Computed values

WC run on rhombohedral Si5GeN8 [R-3m] (remark: doubtful: it includes the strain energy of another functional's geometry) finished: Ge3N4–Si3N4 mixing energy (Fd-3m endmembers as reference) = 37.15 meV per atom
PBEsol run on orthorhombic Si2GeN4 [Imma] (remark: doubtful) finished: Ge3N4–Si3N4 mixing energy (Fd-3m endmembers as reference) = 56.88 meV per atom
PBE+D3 run on cubic SiGe2N4 [Fd-3m] (remark: doubtful: it includes the strain energy of another functional's geometry) finished: Ge3N4–Si3N4 mixing energy (Fd-3m endmembers as reference) = 94.04 meV per atom